First-principles data

We ran Boltzmann equation in r2SCAN, with Sn's mass set to 28 on MgSnAsP in I212121 (temperature: 300, mass of: Sn, mass: 28.0) and found that its share of κ_lat due to interband phonon tunnelling at 300 K (r2SCAN, Boltzmann equation, mass substitution on one element) is 0.50 %, its relative weight of four-phonon processes in the scattering of heat-conducting phonons at 300 K after changing the mass of one atomic species (r2SCAN Boltzmann transport) is 9.2 %, its phonon MFP at 50% κ_L accumulation at 300 K from the r2SCAN BTE with the atomic mass of one element modified is 201.5 nm, its lattice thermal conductivity along the a axis at 300 K from the Boltzmann transport equation in r2SCAN with the atomic mass of one element changed is 16.90 W m-1 K-1, its r2SCAN lattice thermal conductivity κ_lat in the b direction at 300 K from the Boltzmann transport equation with one element's mass altered is 19.42 W m-1 K-1 and its κ_L along c at 300 K (r2SCAN BTE, mass of one atomic species changed) is 18.26 W m-1 K-1.
When CuScSnS3 in Pnma is calculated with HSE06 hybrid DFT, the calculated VBM–CBM gap is 1.7 eV.
We ran r2SCAN meta-GGA on Co21In2B6 in Fm-3m and found that its maximum atomic magnetic moment μ_max is 2.14 μB, its J_s is 1.15 T, its abs(P(E_F)) is 50 % and its magnetic energy difference ΔE = E_other − E_FM (lowest-energy other order) is 36 meV per magnetic atom.
We ran phonons at Γ and the response to a field (r2SCAN+rVV10) on ordered Mg0.5Zn0.5S in Pna2_1 (temperature: 300, bands: hse06, carriers: holes, doping: 19) and found that its low-frequency dielectric constant used as input to AMSET is 7.3 and its effective polar optical phonon energy is 47 meV.
When Tb3Sb5O12 in I-43m is calculated with r2SCAN meta-GGA, the rigidity modulus is 47 GPa and the E-modulus is 116 GPa.
We ran r2SCAN+U on sarcopside-type Ni3(PO4)2 in P21/c and found that its rigidity modulus is 63 GPa and its E-modulus is 160 GPa.
When Sc3AsTe2 in R-3m is calculated with r2SCAN meta-GGA, the ρ_calc is 5.42 g/cm³, the energy above the convex hull of competing phases is 6 meV atom⁻¹, the cohesive energy of the solid is 4.72 eV atom⁻¹ and the DOS(E_F) is 0.72 per eV per atom.
When Ba3Ti3O8 in C2/m is calculated with r2SCAN meta-GGA, the atomic volume is 14 A^3/atom.
When HgBiSb in R3m is calculated with r2SCAN+rVV10, the rigidity modulus is 10 GPa and the E-modulus is 26 GPa.
When AgCdAlTe3 in C2221 is calculated with HSE06 hybrid DFT, the calculated smallest valence-to-conduction band separation at the same k-point is 1.87 eV and the calculated energy gap including spin-orbit interaction is 1.63 eV.
We ran r2SCAN+rVV10 on LiSn2Te3(101) in Immm and found that its surface energy is 0.4 J m⁻².
We ran r2SCAN+rVV10 on Zn3Al2Te6 in R3 and found that its κ_lat along the a axis at 300 K from the phonon Boltzmann equation in r2SCAN is 4.63 W m-1 K-1, its κ_ph(300 K) parallel to b from the Peierls–Boltzmann equation at the r²SCAN level is 4.63 W m-1 K-1, its κ_ph ∥ c (300 K, BTE, r2SCAN) is 4.95 W m-1 K-1, its thermal-conductivity-weighted median phonon mean free path at 300 K from r2SCAN BTE calculations is 121.3 nm, its mean κ_lat at 300 K with no phonon–isotope scattering (r2SCAN phonon BTE) is 4.82 W m-1 K-1 and its τ_4ph⁻¹/τ_tot⁻¹ for heat-carrying modes (r2SCAN-BTE, T = 300 K) is 8.7 %.
When Mn5Co6Si(100) in Immm is calculated with r2SCAN meta-GGA, the surface energy is 2.4 J m⁻².
When SiPN3 in P2_1 (gap: HSE06, wavelength: 589, thickness: 500) is calculated with an independent-particle absorption spectrum (r2SCAN, shifted to HSE06's gap), the calculated offset of the absorption edge above E_g is 0.11 eV, the n(589 nm) is 1.97 and the Δn at 589 nm is 0.107.
When Ti2CuIn in I4/mmm is calculated with r2SCAN meta-GGA, the maximum atomic magnetic moment μ_max is 0.90 μB, the J_s is 0.00 T, the abs(P(E_F)) is 0.00 % and the magnetic energy difference ΔE = E_other − E_FM (lowest-energy other order) is -17 meV per magnetic atom.
We ran BSE on r2SCAN on C14Cl2F8 in P2_1/c and found that its C K-edge linear dichroism is 5.30 Mb and its BSE core-exciton binding energy of the first C K-edge peak is 1.8 eV.